First-principles data

Compound	Space group	System	Method	Remark	Result
W2Cr	I4/mmm	(101) surface, 11.6 Å film	SevenNet-0 (machine-learned potential)	-	surface energy 3.77 J/m2
Mn10FeOs	P1, triclinic	-	PBEsol	-	bulk modulus 321 GPa
Ca2Pd6As3	P31m, trigonal	neutral arsenic on the palladium site (10-fold site), cell size N_atoms = 33	HSE06	-	density of states within about 0.4 eV of the Fermi level 0.249 states/eV per atom
Ni2AlO4	I41/amd	-	LDA	-	density of states within about 0.4 eV of the Fermi level 0.580 states/eV per atom; spin polarisation near the Fermi level 70.61 %; largest spin moment on one atom 1.124 μB
ZrSnS2Te2	Pm, monoclinic	-	rVV10	-	energy of formation -0.74 eV/atom
ScCu2Al3	P6/mmm, hexagonal	-	r²SCAN+SOC	-	density of states within about 0.4 eV of the Fermi level 0.280 states/eV per atom
SrYAgSTe2	Cmcm, orthorhombic	(010) facet, thickness t = 21.4 Å	HSE06	-	ionization energy 3.90 eV
LaCu2O4	I4_1/a, tetragonal	-	MACE-MPA-0 (machine-learned potential)	-	energy of formation -1.80 eV/atom
PdCu4	C2/m	(010) surface, 5.5 Å film	HSE06	-	calculated band gap 0.00 eV
GaAl3PAs3	P3m1, trigonal	neutral vacant gallium site, cell size N_atoms = 32	PBEsol	doubtful	net spin moment of the cell 1.072 μB
B2 CoFe	Pm-3m, cubic	tungsten atom occupying a cobalt lattice site, 1 out of 16	PBEsol	-	substitution energy 1.05 eV
BaSrCdAs2	Cmc2_1, orthorhombic	(100) facet, thickness t = 9.0 Å	TM	doubtful: it includes the strain energy of another functional's geometry	surface energy 0.90 J/m2
Sr5S4Se	C2/m, monoclinic	(100) facet, thickness t = 6.1 Å	HSEsol	doubtful: it includes the strain energy of another functional's geometry	surface energy 1.22 J/m2
YNi2Zn4	-	film with its surfaces parallel to the (100) planes, film thickness ~10 Å, plane indexed on the ordered lattice, Hg replacing the outermost Zn atoms	HISS	-	work function 4.40 eV
BaTa2O6	P4/mmm	-	r2SCAN	-	lattice constant a 3.967 Å; lattice constant c 8.080 Å
Sr4GaBi	C2/c, monoclinic	-	HSE06	-	density of states within about 0.4 eV of the Fermi level 0.542 states/eV per atom
ScIn2N3	P-3m1, trigonal	-	PBEsol	-	bulk modulus 190 GPa
Mg2Cd2STe3	P1, triclinic	bismuth atom occupying a tellurium lattice site (next to 3 Cd and 1 Mg), 1 out of 12	rVV10	doubtful	net spin moment of the cell 0.499 μB; largest spin moment on one atom 0.118 μB
Li4Ti4Pt4Al3Ga	I4mm	-	r2SCAN	-	energy of formation -0.58 eV/atom
TiFe2Si	Fm-3m, cubic	(110) facet, thickness t = 9.9 Å	PBEsol	-	surface energy 2.97 J/m2
Hf3SnS8	P2/m, monoclinic	-	HSE06+D3(BJ)	-	mean electron mass 0.42 m_e
Mg3Zr4	-	film with its surfaces parallel to the (101) planes, ~9 Å slab cut parallel to the {771} planes of the cubic parent structure	PBEsol	-	density of states within about 0.2 eV of the Fermi level 1.110 states/eV per atom
In2Al5As6Sb	Cm	neutral As-on-Al antisite (site 2 of 5), 42-atom cell	r2SCAN	-	mean outward shift of the defect site's first shell of neighbours 0.140 Å; largest shift of a host atom 0.191 Å
Au5In	P2/m, monoclinic	(110) facet, thickness t = 5.7 Å	r²SCAN+D3(BJ)+SOC	doubtful: the cells may differ in a second way, such as a distortion that only some of them made, so their differences needn't come from the stated change	density of states within about 0.2 eV of the Fermi level 0.283 states/eV per atom